* VPd3 (P63/mmc), (0001) surface, 4.4 Å film: HSE06 density of states within about 0.2 eV of the Fermi level 0.319 states/eV per atom, spin polarisation near the Fermi level 67.15 %, largest spin moment on one atom 2.029 μB
* (11-20) InAlTe2 surface (No. 160), film thickness 8.1 Å: BEEF-vdW electron affinity 4.77 eV
* MgZnGa4Se6Te2 (No. 5): HSE06 density 4.903 g/cm³, mean distance to the nearest neighbour 2.470 Å, lattice constant a 8.089 Å, lattice constant b 11.17 Å, lattice constant c 8.231 Å, β of the conventional cell 91.00 °
* In2GaP3 (No. 4), V_P⁰ (next to 1 Ga and 3 In), 24-atom host supercell, chemical potentials taken from the elemental phases: r2SCAN formation energy 2.90 eV
* Tl3FeCl5 (No. 69), Mn_Tl (9-fold site), 1 of 12 replaced: HLE17 (remark: doubtful) net spin moment of the cell 10 μB, largest spin moment on one atom 4.535 μB
* UFeSi (No. 62): HISS density of states within about 0.4 eV of the Fermi level 0.183 states/eV per atom
* KBaSb (No. 216), Si_Sb, 1 of 8 replaced: PBEsol+D3(BJ) (remark: doubtful: it includes the strain energy of another functional's geometry) substitution energy 2.71 eV
* (110) TiV2Ru surface (No. 216), film thickness 10.6 Å: HSE06 work function 4.54 eV
* InAlAsSb (R3m), (11-20) surface, 6.5 Å film: PBEsol electron affinity 4.77 eV
* Zr3PdNi3As4 (Pm), neutral Pd-on-Ni antisite (11-fold site), 33-atom cell, from the pure elements: HSE06 (remark: doubtful: it includes the strain energy of another functional's geometry) formation energy -0.29 eV
* Rb2PtTe2 (No. 12), Bi_Pt, 1 of 7 replaced: PET-OMat-S (machine-learned potential) substitution energy 0.94 eV
* (110) NaAuC2 surface (No. 123), film thickness 13.1 Å: r2SCAN+D3(BJ) electron affinity 4.08 eV
* (010) HfTa2C2 surface (No. 71), film thickness 4.3 Å: HSE06 work function 3.68 eV
* Y3PdCu2 (No. 123): PBEsol (remark: without LO-TO splitting) highest zone-center phonon 165 cm⁻¹
* 1T-CrTe2: rev-vdW-DF2 density of states within about 0.4 eV of the Fermi level 0.555 states/eV per atom, spin polarisation near the Fermi level 48.69 %, largest spin moment on one atom 2.676 μB
* (100) B5N4P surface (No. 82), film thickness 12.1 Å: HSEsol electron affinity 4.12 eV
* TaWV2S8 (No. 25), Al_V (site 1 of 2), 1 of 4 replaced: r2SCAN+rVV10 (remark: doubtful) net spin moment of the cell 3.279 μB
* Ga2S3 (No. 109), Co_Ga, 1 of 16 replaced: r2SCAN substitution energy 2.02 eV
* (010) NiCu2Sn4 surface (No. 12), film thickness 8.2 Å: PBEsol work function 4.52 eV
* Ca2RuH6 (Fm-3m): HSE06 calculated smallest direct gap 3.911 eV
* (101) ScCuOS surface (No. 129), film thickness 6.6 Å: r2SCAN ionization energy 4.33 eV
* Ta2W3S9Se (No. 160), V_W⁰ (site 1 of 3), 45-atom host supercell, chemical potentials taken from the elemental phases: optB88-vdW (remark: doubtful: it includes the strain energy of another functional's geometry) formation energy 4.84 eV
* Cu2SiS3, (010)-cut slab, ~11 Å thick, indexed on the ordered crystal's axes, outermost S replaced by Te: rev-vdW-DF2 density of states within about 0.2 eV of the Fermi level 0.165 states/eV per atom
* (11-20) ZrTi2VN4 surface (No. 166), film thickness 7.5 Å: vdW-DF-cx (remark: doubtful: it includes the strain energy of another functional's geometry) surface energy 3.03 J/m²
* MgLa2Si2 (No. 127), V_La⁰, cell size N_atoms = 30: r2SCAN mean outward shift of the defect site's first shell of neighbours -0.018 Å, largest shift of a host atom 0.107 Å
* AgMnSe2 (No. 160), Mg_Mn, 1 of 7 replaced: r2SCAN (remark: not the ground state) density of states within about 0.4 eV of the Fermi level 0.333 states/eV per atom, spin polarisation near the Fermi level 94.32 %, net spin moment of the cell 23 μB, largest spin moment on one atom 4.005 μB
* Sr2Rh3Sb4 (Fmmm), (001) surface, 13.3 Å film: vdW-DF3-opt2 work function 3.81 eV
* (10-10) AgSnCl3 surface (No. 148), film thickness 4.1 Å: r2SCAN electron affinity 2.74 eV
* Ga8Se3S5 (No. 1), V_Ga⁰ (site 1 of 8), cell size N_atoms = 32: r2SCAN+D3(BJ) (remark: doubtful) net spin moment of the cell 1 μB
* Ti6Pt7Al16 (No. 225): SCAN (remark: doubtful: it includes the strain energy of another functional's geometry) formation energy -1.06 eV per atom
* TiW2NbSe8 (P-6m2), neutral Nb-on-W antisite, 36-atom cell: rVV10 density of states within about 0.4 eV of the Fermi level 0.495 states/eV per atom
* ZrNAt (No. 59): r2SCAN+D3(BJ) volume 25.3 Å³ per atom